{"formula": "PbLa2I2", "sg": "C2/m", "xc": "PBE0", "calculated band gap [eV]": 1.18}
{"formula": "Sc2PSb", "sg": "C2/m", "xc": "SOGGA11", "calculated band gap [eV]": 0.00}